First-principles data

Al₄CO₄ (aluminum tetraoxycarbide) (space group Cmc2₁), +1% (001) biaxial strain
functional: evGW0@PBEsol
theoretical band gap: 6.0 eV

SrCdCu4O6 (space group Pmm2)
functional: rMS-RPBEl
density of states within about 0.4 eV of the Fermi level: 0.293 states/eV per atom